DFT results

rhombohedral WCu4 (R-3m) was studied in HISS, where its mean density of states in a window of roughly ±0.2 eV centred on E_F equals 0.333 states/eV per atom.

L1₁-ordered PtCu (at a pressure of 9 GPa) was studied in TM, where its mean density of states in a window of roughly ±0.2 eV centred on E_F equals 0.404 states/eV per atom and its average Fermi velocity equals 7.720 10⁵ m/s.

Within r2SCAN meta-GGA, TaRuCoCu (F-43m) is found to have a mean density of states in a window of roughly ±0.2 eV centred on E_F of 1.265 states/eV per atom, an average Fermi velocity of 2.187 10⁵ m/s, a Drude plasma energy ħω_p averaged over directions of 4.194 eV and a product of resistivity and electron mean free path, averaged over directions of 9.109 10⁻¹⁶ Ω m².

Within r2SCAN meta-GGA, trigonal Ta4VC2N3 (P3m1) is found to have a mean density of states in a window of roughly ±0.2 eV centred on E_F of 0.469 states/eV per atom.

Within DFT (PBEsol), orthorhombic TaW3 (Immm) (under biaxial strain of +2% in the (001) plane) is found to have a mean density of states in a window of roughly ±0.2 eV centred on E_F of 0.379 states/eV per atom, an average Fermi velocity of 7.607 10⁵ m/s, an E(ε) − E(0) of 18.38 meV atom⁻¹ and a direction-averaged in-plane stress σ_ip (positive for tension) of 8.890 GPa.

beta-Sn (I41/amd) (-3.6% uniaxial strain along [100]) was studied in optB86b-vdW, where its mean density of states in a window of roughly ±0.2 eV centred on E_F equals 0.487 states/eV per atom, its average Fermi velocity equals 12.64 10⁵ m/s, its Drude plasma energy ħω_p averaged over directions equals 9.265 eV, its product of resistivity and electron mean free path, averaged over directions equals 8.023 10⁻¹⁶ Ω m² and its longitudinal stress in uniaxial tension (+) or compression (−) equals -0.304 GPa.

YCo2SiP (I4mm) was studied in rev-vdW-DF2, where its mean density of states in a window of roughly ±0.2 eV centred on E_F equals 0.712 states/eV per atom, its spin polarization ratio near the Fermi energy equals 27.11 % and its maximum spin magnetic moment on a single atom equals 0.300 μB.

orthorhombic MoIr2 (Cmcm) was studied in optB88-vdW, where its mean density of states in a window of roughly ±0.2 eV centred on E_F equals 0.685 states/eV per atom.